Calculated properties

formula  symmetry  case  method  remark  electron affinity [eV]
CsHg2GaTe4  I222  (001) surface, 18.9 Å film  PBEsol+D3(BJ)  -  3.92
Na2ZnPH  P21/m  (100) surface, 17.9 Å film  HSE06  -  0.88
Fr₂NaInF₆  No. 225  (110)-oriented surface, t_film = 6.4 Å  HSE06  -  1.90
InBiSe2  R3m  (11-20) surface, 8.4 Å film  PBEsol  -  3.71
CdHfF6  -  (001) film, about 8 Å thick  optPBE-vdW  -  4.81
Ca₂MgO₃  No. 71  (001)-oriented surface, t_film = 19.5 Å  HSE06  -  0.98
Cd3S2Se  Fdd2  (010) surface, 6.3 Å film  r2SCAN  -  3.96
Sr₂MnTeO₆  No. 87  (100)-oriented surface, t_film = 5.6 Å  HSE06  not the ground state  3.82
In₂Ga₂SSe₃  No. 6  atomically thin sheet, 1-layer  rev-vdW-DF2  doubtful  4.63
Cs2PdHgCl6  I4/mmm  (100) surface, 7.4 Å film  HSE03  -  3.81
CoPTe  No. 14  (010)-oriented surface, t_film = 14.4 Å  r2SCAN+rVV10  -  4.83
CuTa2O6  P-1  (100) surface, 3.6 Å film  PBEsol  not the ground state  5.58